{"formula": "Int2 (Ge(OGeH₃)(OH)₂-OGeH₃ + H₃PO₄, Ge–O cleavage, GeO₂ cluster model, aq.)", "case": "3 further explicit waters, etchant at 1 mol/L, associative path; at this point: adduct", "xc": "ωB97M-V/SMD//B3LYP-D4", "WBI of the Ge–O bond to the leaving group": 0.44, "partial charge on the central Ge from IAO population analysis [e]": 1.73, "intrinsic atomic orbital (IAO) charge of the departing oxygen [e]": -0.77}
{"formula": "Ge(OGeH₃)(OH)₂-OGeH₃ + HF + H₃O⁺ in water, first intermediate of Ge-O bond cleavage (cluster model of GeO₂)", "case": "3 further explicit waters, etchant at 1 mol/L, its parts already together, associative path; at this point: adduct", "xc": "ωB97M-V/SMD//B3LYP-D4", "WBI of the Ge–O bond to the leaving group": 0.74, "partial charge on the central Ge from IAO population analysis [e]": 1.76, "intrinsic atomic orbital (IAO) charge of the departing oxygen [e]": -0.92, "Ge–F Wiberg index for the newly created bond": 0.48}
{"formula": "transition state 3 of H₃O⁺-promoted hydrolytic cleavage of the Ge-O bond in the GeO model cluster Ge(OH)-OGeOH, aqueous", "case": "3 further explicit waters, etchant at 1 mol/L, associative path; at this point: Ge-O forms", "xc": "ωB97M-V/SMD//B3LYP-D4", "WBI of the Ge–O bond to the leaving group": 0.51, "partial charge on the central Ge from IAO population analysis [e]": 0.93, "intrinsic atomic orbital (IAO) charge of the departing oxygen [e]": -0.74, "Wiberg bond order of the Ge–O bond being formed": 0.06}
{"formula": "the first intermediate in the aqueous cleavage of the Ge-O bond of Ge(OH)-OGeOH (a cluster model of GeO) by HF with H3O⁺", "case": "3 further explicit waters, etchant at 1 mol/L, its parts already together, associative path; at this point: adduct", "xc": "ωB97M-V/SMD//B3LYP-D4", "WBI of the Ge–O bond to the leaving group": 0.81, "partial charge on the central Ge from IAO population analysis [e]": 0.92, "intrinsic atomic orbital (IAO) charge of the departing oxygen [e]": -0.90}
{"formula": "first intermediate in the aqueous cleavage of the Ge-O bond of GeF3-OSi(OH)3 (a cluster model of a silicate of Ge) by H2O2 (keeping its O-O bond)", "case": "3 further explicit waters, etchant at 1 mol/L, associative path; at this point: adduct", "xc": "ωB97M-V/SMD//B3LYP-D4", "WBI of the Ge–O bond to the leaving group": 0.73, "partial charge on the central Ge from IAO population analysis [e]": 1.91, "intrinsic atomic orbital (IAO) charge of the departing oxygen [e]": -0.98}
{"formula": "intermediate in the aqueous cleavage of the Ge-O bond of Ge(OH)3-OSiH3 (a cluster model of SiGe's oxide) by F⁻", "case": "1 further explicit water, etchant at 1 mol/L, associative path; at this point: adduct", "xc": "ωB97M-V/SMD//B3LYP-D4", "WBI of the Ge–O bond to the leaving group": 0.54, "partial charge on the central Ge from IAO population analysis [e]": 1.75, "intrinsic atomic orbital (IAO) charge of the departing oxygen [e]": -1.00, "Ge–F Wiberg index for the newly created bond": 0.47}
{"formula": "the third transition state in the aqueous cleavage of the Ge-O bond of Ge(OH)3-OSiH3 (a cluster model of SiGe's oxide) by H3PO4", "case": "1 further explicit water, etchant at 1 mol/L, associative path; at this point: Ge-O breaks", "xc": "ωB97M-V/SMD//B3LYP-D4", "WBI of the Ge–O bond to the leaving group": 0.09, "partial charge on the central Ge from IAO population analysis [e]": 1.79, "intrinsic atomic orbital (IAO) charge of the departing oxygen [e]": -0.87}